Simulation summary

The band of the Si-O stretch of OH bonded to Si (mixed with the bend of OH bonded to Si; motion of the slab's own bonds; 4 modes per cell) at the reacting site before the step O-H* + Ru(EtCp)(dmpd) → O-Ru(EtCp)* + Hdmpd (dmpd = 2,4-dimethylpentadienyl) on hydroxylated α-cristobalite SiO2(101) (single silanols, 4.9 OH/nm²) (slab model with a cell area of 1.6 nm²) was studied in r2SCAN+rVV10 (remark: such values missed their lab check in r2SCAN+rVV10), where its position of the band's lowest-lying mode in the harmonic approximation equals 891 1/cm and its harmonic frequency ω of the band's highest-frequency mode equals 952 1/cm.
Within r2SCAN+rVV10, the band of the Si-H stretch of SiH2 bonded to C and Si (2 modes per cell) at the reacting site after the step SiH3CH3(g) → SiH2CH3* + H* (at the two atoms of one dimer (bare Si and bare Si)) on clean Si(001)-2×1 (2.4 nm² cell) (remark: the product may have lower forms) is found to have a position of the band's lowest-lying mode in the harmonic approximation of 2166 1/cm, a harmonic frequency ω of the band's highest-frequency mode of 2193 1/cm, an ω_harm for an E-field along the surface normal of 2193 1/cm and a harmonic wavenumber for an electric field parallel to the surface of 2174 1/cm.
Within r2SCAN+rVV10, the band of the bend of OH bonded to Ge (2 modes per cell) at the reacting site before the step O-H* + Hf(NMe2)4 → O-Hf(NMe2)3* + HNMe2 on Ge(100)-(2×1):H,OH (one of each per dimer, OH at the same end of every dimer in a row) (slab model with a cell area of 1.3 nm²) is found to have a position of the band's lowest-lying mode in the harmonic approximation of 936 1/cm and a harmonic frequency ω of the band's highest-frequency mode of 955 1/cm.